Computed values

Calculations on wurtzite-structure AlN containing 16.7 at.% magnesium and 16.7 at.% zirconium relative to total cations (single-domain (0001) epitaxial film, -2% biaxial strain, alloy modeled by one Al32Mg8Zr8N48 SQS) with DFT-r2SCAN (remark: not checked against measurements) yield a piezoelectric tensor element e33 of 1.74 C/m², a piezoelectric tensor element e31 of -0.73 C/m², a piezoelectric tensor element e15 of -0.46 C/m² and an effective e31 of a clamped film of -1.47 C/m². Calculations on wurtzite-structure Al0.67Sc0.33N containing 8.33 at.% zinc and 8.33 at.% silicon relative to total cations (zero stress, single Al24Sc16Si4Zn4N48 SQS, monodomain state) with r²SCAN+rVV10 (remark: not checked against measurements) yield a piezoelectric tensor element e33 of 2.51 C/m², a piezoelectric tensor element e31 of -0.71 C/m², a piezoelectric tensor element e15 of -0.28 C/m² and an effective e31 of a clamped film of -2.31 C/m². Calculations on wurtzite-structure AlN containing 4.17 at.% gallium and 4.17 at.% yttrium relative to total cations (zero stress, single Al44Ga2Y2N48 SQS, monodomain state) with DFT (LDA) (remark: not checked against measurements) yield a piezoelectric tensor element e33 of 1.69 C/m², a piezoelectric tensor element e31 of -0.68 C/m², a piezoelectric tensor element e15 of -0.39 C/m² and an effective e31 of a clamped film of -1.25 C/m². Calculations on wurtzite AlN with In on 16.7% of the cation sites ((0001) film at +2% biaxial strain, one quasi-random Al40In8N48 cell, single domain) with DFT-r2SCAN (remark: not checked against measurements) yield a piezoelectric tensor element e33 of 1.69 C/m², a piezoelectric tensor element e31 of -0.45 C/m², a piezoelectric tensor element e15 of -0.21 C/m² and an effective e31 of a clamped film of -1.00 C/m². Calculations on wurtzite-structure ZnO containing 4.17 at.% lithium and 4.17 at.% boron relative to total cations (zero stress, single Zn44Li2B2O48 SQS, monodomain state) with r²SCAN+rVV10 (remark: not checked against measurements) yield a piezoelectric tensor element e33 of 1.28 C/m², a piezoelectric tensor element e31 of -0.64 C/m², a piezoelectric tensor element e15 of -0.51 C/m² and an effective e31 of a clamped film of -1.29 C/m². With DFT-PBEsol, we obtain for Pca2₁ Hf0.5Zr0.5O2 with 3.12% Sr on cation sites, compensated by vacancies on 1.56% of O sites (Zr16Hf15SrO63 SQS (one configuration), (001) film, in-plane strain -1% biaxial, single domain, long axis labelled 1, polarization axis labelled 3 with its sense taken from the fluorite parent) (remark: not checked against measurements) a piezoelectric tensor element e33 of -1.13 C/m², a piezoelectric tensor element e31 of -0.97 C/m², a piezoelectric tensor element e32 of -1.64 C/m², a piezoelectric tensor element e15 of -0.12 C/m² and a piezoelectric tensor element e24 of 0.72 C/m². Calculations on wurtzite Al0.83Sc0.17N with Lu on 16.7% of the cation sites (stress-free, one quasi-random Al32Sc8Lu8N48 cell, single domain) with DFT-r2SCAN (remark: not checked against measurements) yield a piezoelectric tensor element e33 of 2.20 C/m², a piezoelectric tensor element e31 of -0.69 C/m², a piezoelectric tensor element e15 of -0.27 C/m² and an effective e31 of a clamped film of -1.93 C/m². Calculations on polar orthorhombic (Pca21) ZrO2 with Ce on 6.25% of the cation sites ((001) film at -2% biaxial strain, one quasi-random Zr30Ce2O64 cell, single domain, axis 1 the long one and 3 along the polarization as counted from fluorite) with DFT-r2SCAN (remark: not checked against measurements) yield a piezoelectric tensor element e33 of -0.86 C/m², a piezoelectric tensor element e31 of -0.95 C/m², a piezoelectric tensor element e32 of -1.92 C/m², a piezoelectric tensor element e15 of -0.05 C/m² and a piezoelectric tensor element e24 of 0.86 C/m². Calculations on Pca2₁ Hf0.5Zr0.5O2 with 6.25% Al on cation sites, compensated by vacancies on 1.56% of O sites (Hf15Zr15Al2O63 SQS (one configuration), (001) film, in-plane strain +2% biaxial, single domain, long axis labelled 1, polarization axis labelled 3 with its sense taken from the fluorite parent) with r²SCAN+rVV10 (remark: not checked against measurements) yield a piezoelectric tensor element e33 of -1.81 C/m², a piezoelectric tensor element e31 of -2.78 C/m², a piezoelectric tensor element e32 of -1.77 C/m², a piezoelectric tensor element e15 of -0.58 C/m² and a piezoelectric tensor element e24 of 0.74 C/m². Calculations on polar orthorhombic (Pca21) Hf0.5Zr0.5O2 with In on 6.25% of the cation sites and Ta on 6.25% of the cation sites (stress-free, one quasi-random Hf14Zr14In2Ta2O64 cell, single domain, axis 1 the long one and 3 along the polarization as counted from fluorite) with DFT-r2SCAN (remark: not checked against measurements) yield a piezoelectric tensor element e33 of -1.45 C/m², a piezoelectric tensor element e31 of -2.26 C/m², a piezoelectric tensor element e32 of -1.66 C/m², a piezoelectric tensor element e15 of -0.34 C/m² and a piezoelectric tensor element e24 of 0.66 C/m². With r²SCAN+rVV10, we obtain for wurtzite AlN in which Ca replaces 6.25% of the cations and 2.08% of the N sites are left vacant for charge compensation (zero stress, single Al45Ca3N47 SQS, monodomain state) (remark: not checked against measurements) a piezoelectric tensor element e33 of 2.35 C/m², a piezoelectric tensor element e31 of -0.29 C/m², a piezoelectric tensor element e15 of -0.33 C/m² and an effective e31 of a clamped film of -1.02 C/m². With DFT (LDA), we obtain for wurtzite-type Al0.75Sc0.25N with lanthanum substituted on 8.33% of the cation sites (zero stress, single Al32Sc12La4N48 SQS, monodomain state) (remark: not checked against measurements) a piezoelectric tensor element e33 of 2.54 C/m², a piezoelectric tensor element e31 of -0.70 C/m², a piezoelectric tensor element e15 of -0.47 C/m² and an effective e31 of a clamped film of -2.12 C/m². Calculations on Pca2₁ Hf0.5Zr0.5O2 with 6.25% Y on cation sites, compensated by vacancies on 1.56% of O sites (zero external stress, one Hf15Zr15Y2O63 SQS supercell, one domain, index 1 for the long axis and 3 for the polar axis, pointing along P relative to fluorite) with DFT (LDA) (remark: not checked against measurements) yield a piezoelectric tensor element e33 of -1.52 C/m², a piezoelectric tensor element e31 of -0.89 C/m², a piezoelectric tensor element e32 of -1.46 C/m², a piezoelectric tensor element e15 of -0.10 C/m² and a piezoelectric tensor element e24 of 0.72 C/m². With DFT-r2SCAN, we obtain for Al0.75Sc0.25N (wurtzite), Zr content 6.25% of cation sites, compensating cation vacancies 2.08% of cation sites (single-domain (0001) epitaxial film, +3% biaxial strain, alloy modeled by one Al32Sc12Zr3N48 SQS) (remark: not checked against measurements; functionals disagree widely) a piezoelectric tensor element e33 of 3.73 C/m². With r²SCAN+rVV10, we obtain for wz-AlN with O impurities on 12.5% of anion lattice sites, compensated by vacancies on 4.17% of cation lattice sites (single-domain configuration, supercell of Al46N42O6, σij = 0 for all components) (remark: not checked against measurements) a piezoelectric tensor element e33 of 1.44 C/m², a piezoelectric tensor element e31 of -0.70 C/m², a piezoelectric tensor element e15 of -0.32 C/m² and an effective e31 of a clamped film of -1.12 C/m². With DFT-r2SCAN, we obtain for wurtzite-type AlN with erbium substituted on 8.33% of the cation sites (zero stress, single Al44Er4N48 SQS, monodomain state) (remark: not checked against measurements) a piezoelectric tensor element e33 of 1.64 C/m², a piezoelectric tensor element e31 of -0.63 C/m², a piezoelectric tensor element e15 of -0.31 C/m² and an effective e31 of a clamped film of -1.20 C/m². With r²SCAN+rVV10, we obtain for Sn-doped, O-deficient polar orthorhombic Pca2_1 ZrO2 with Sn on 3.12% of cation sites and uncompensated vacancies on 1.56% of O sites (zero external stress, one Zr31SnO63 SQS supercell, one domain, index 1 for the long axis and 3 for the polar axis, pointing along P relative to fluorite) (remark: not checked against measurements) a piezoelectric tensor element e33 of -1.50 C/m², a piezoelectric tensor element e31 of -1.73 C/m², a piezoelectric tensor element e32 of -2.04 C/m², a piezoelectric tensor element e15 of -0.28 C/m² and a piezoelectric tensor element e24 of 0.73 C/m². With r²SCAN+rVV10, we obtain for wurtzite-type GaN with scandium substituted on 25% of the cation sites (single-domain (0001) epitaxial film, 0% biaxial strain, alloy modeled by one Ga36Sc12N48 SQS) (remark: not checked against measurements) a piezoelectric tensor element e33 of 1.52 C/m², a piezoelectric tensor element e31 of -0.53 C/m², a piezoelectric tensor element e15 of -0.27 C/m² and an effective e31 of a clamped film of -1.21 C/m². With DFT-r2SCAN, we obtain for wurtzite-type AlN with scandium substituted on 16.7% of the cation sites (single-domain (0001) epitaxial film, +1% biaxial strain, alloy modeled by one Al40Sc8N48 SQS) (remark: not checked against measurements) a piezoelectric tensor element e33 of 2.20 C/m², a piezoelectric tensor element e31 of -0.62 C/m², a piezoelectric tensor element e15 of -0.20 C/m² and an effective e31 of a clamped film of -1.63 C/m². Calculations on polar orthorhombic (Pca21) ZrO2 with Sc on 6.25% of the cation sites and compensating vacancies on 1.56% of the O sites (stress-free, one quasi-random Zr30Sc2O63 cell, single domain, axis 1 the long one and 3 along the polarization as counted from fluorite) with DFT-HSE06 (remark: not checked against measurements) yield a piezoelectric tensor element e33 of -1.18 C/m², a piezoelectric tensor element e31 of -1.70 C/m², a piezoelectric tensor element e32 of -1.62 C/m², a piezoelectric tensor element e15 of -0.27 C/m² and a piezoelectric tensor element e24 of 0.63 C/m². Calculations on wurtzite-structure GaN containing 25 at.% beryllium and 25 at.% silicon relative to total cations (zero stress, single Ga24Be12Si12N48 SQS, monodomain state) with DFT (LDA) (remark: not checked against measurements) yield a piezoelectric tensor element e33 of 0.68 C/m², a piezoelectric tensor element e31 of -0.31 C/m², a piezoelectric tensor element e15 of -0.21 C/m² and an effective e31 of a clamped film of -0.47 C/m². With r²SCAN+rVV10, we obtain for Pca2₁ Hf0.5Zr0.5O2 with 6.25% Lu on cation sites, compensated by vacancies on 1.56% of O sites (Hf15Zr15Lu2O63 SQS (one configuration), (111) film, in-plane strain 0% biaxial, single domain, long axis labelled 1, polarization axis labelled 3 with its sense taken from the fluorite parent) (remark: not checked against measurements) a piezoelectric tensor element e33 of -1.27 C/m², a piezoelectric tensor element e31 of -1.23 C/m², a piezoelectric tensor element e32 of -1.48 C/m², a piezoelectric tensor element e15 of -0.17 C/m² and a piezoelectric tensor element e24 of 0.67 C/m². With r²SCAN+rVV10, we obtain for Pca2₁ ZrO2 with 3.12% Mg on cation sites, compensated by vacancies on 1.56% of O sites (Zr31MgO63 SQS (one configuration), (001) film, in-plane strain +3% biaxial, single domain, long axis labelled 1, polarization axis labelled 3 with its sense taken from the fluorite parent) (remark: not checked against measurements) a piezoelectric tensor element e33 of -2.33 C/m², a piezoelectric tensor element e31 of -3.61 C/m², a piezoelectric tensor element e32 of -2.37 C/m², a piezoelectric tensor element e15 of -0.67 C/m² and a piezoelectric tensor element e24 of 0.44 C/m². Calculations on wurtzite-structure AlN containing 8.33 at.% zinc and 8.33 at.% hafnium relative to total cations (single-domain (0001) epitaxial film, -2% biaxial strain, alloy modeled by one Al40Zn4Hf4N48 SQS) with DFT-r2SCAN (remark: not checked against measurements) yield a piezoelectric tensor element e33 of 1.35 C/m², a piezoelectric tensor element e31 of -0.76 C/m², a piezoelectric tensor element e15 of -0.45 C/m² and an effective e31 of a clamped film of -1.19 C/m². Calculations on polar orthorhombic ZrO2 doped with 6.25% Al (cation-site basis) with both compensating (1.56%) and uncompensated (3.12%) vacancies on the O sites (zero external stress, one Zr30Al2O61 SQS supercell, one domain, index 1 for the long axis and 3 for the polar axis, pointing along P relative to fluorite) with DFT (LDA) (remark: not checked against measurements) yield a piezoelectric tensor element e33 of -1.32 C/m², a piezoelectric tensor element e31 of -0.06 C/m², a piezoelectric tensor element e32 of -1.20 C/m², a piezoelectric tensor element e15 of 0.03 C/m² and a piezoelectric tensor element e24 of 1.09 C/m². Calculations on polar orthorhombic (Pca21) HfO2 with Sr on 6.25% of the cation sites and compensating vacancies on 3.12% of the O sites ((001) film at +2% biaxial strain, one quasi-random Hf30Sr2O62 cell, single domain, axis 1 the long one and 3 along the polarization as counted from fluorite) with DFT-r2SCAN (remark: not checked against measurements) yield a piezoelectric tensor element e33 of -2.07 C/m², a piezoelectric tensor element e31 of -3.48 C/m², a piezoelectric tensor element e32 of -2.33 C/m², a piezoelectric tensor element e15 of -0.97 C/m² and a piezoelectric tensor element e24 of 0.13 C/m². Calculations on polar orthorhombic (Pca21) ZrO2 with Ti on 12.5% of the cation sites (Zr28Ti4O64 SQS (one configuration), (001) film, in-plane strain -2% biaxial, single domain, long axis labelled 1, polarization axis labelled 3 with its sense taken from the fluorite parent) with DFT-PBEsol (remark: not checked against measurements) yield a piezoelectric tensor element e33 of -0.97 C/m², a piezoelectric tensor element e31 of -1.39 C/m², a piezoelectric tensor element e32 of -2.24 C/m², a piezoelectric tensor element e15 of -0.20 C/m² and a piezoelectric tensor element e24 of 1.02 C/m². With DFT-r2SCAN, we obtain for wurtzite-structure GaN containing 8.33 at.% calcium and 8.33 at.% germanium relative to total cations (zero stress, single Ga40Ca4Ge4N48 SQS, monodomain state) (remark: not checked against measurements) a piezoelectric tensor element e33 of 0.75 C/m², a piezoelectric tensor element e31 of -0.38 C/m², a piezoelectric tensor element e15 of -0.31 C/m² and an effective e31 of a clamped film of -0.60 C/m². With DFT (LDA), we obtain for w-AlN:In with In at 8.33% of cation sites, filling adjacent (0001) cation layers successively (single-domain configuration, supercell of Al44In4N48, σij = 0 for all components) (remark: not checked against measurements) a piezoelectric tensor element e33 of 1.54 C/m², a piezoelectric tensor element e31 of -0.64 C/m², a piezoelectric tensor element e15 of -0.39 C/m² and an effective e31 of a clamped film of -1.11 C/m². With r²SCAN+rVV10, we obtain for wurtzite-type GaN with yttrium substituted on 33.3% of the cation sites (single-domain (0001) epitaxial film, -1% biaxial strain, alloy modeled by one Ga32Y16N48 SQS) (remark: not checked against measurements) a piezoelectric tensor element e33 of 1.63 C/m², a piezoelectric tensor element e31 of -0.76 C/m², a piezoelectric tensor element e15 of -0.48 C/m² and an effective e31 of a clamped film of -1.64 C/m². With DFT-PBEsol, we obtain for Pca2₁ Hf0.5Zr0.5O2 with 3.12% Ba on cation sites, compensated by vacancies on 1.56% of O sites (Zr16Hf15BaO63 SQS (one configuration), (111) film, in-plane strain -2% biaxial, single domain, long axis labelled 1, polarization axis labelled 3 with its sense taken from the fluorite parent) (remark: not checked against measurements) a piezoelectric tensor element e33 of -2.03 C/m², a piezoelectric tensor element e31 of -1.23 C/m², a piezoelectric tensor element e32 of -1.96 C/m², a piezoelectric tensor element e15 of -0.16 C/m² and a piezoelectric tensor element e24 of 0.70 C/m². With DFT-PBEsol, we obtain for wurtzite-structure AlN containing 16.7 at.% zinc and 8.33 at.% tantalum relative to total cations (zero stress, single Al36Zn8Ta4N48 SQS, monodomain state) (remark: not checked against measurements) a piezoelectric tensor element e33 of 1.63 C/m², a piezoelectric tensor element e31 of -0.54 C/m², a piezoelectric tensor element e15 of -0.29 C/m² and an effective e31 of a clamped film of -1.15 C/m².